Calculated properties

With DFT (PBEsol), we obtain for SnPb$_{3}$S$_{4}$ (Cmmm) a density of 7.153 g/cm³, a mean distance to the nearest neighbour of 2.915 Å, a lattice constant a of 8.293 Å, a lattice constant b of 11.73 Å, a lattice constant c of 4.146 Å and a mean distance from the Pb site to its 6 nearest neighbours of 2.944 Å.